[PBEsol] InCs2Br5 in I4mm, #107: calculated bandgap = 2.52 eV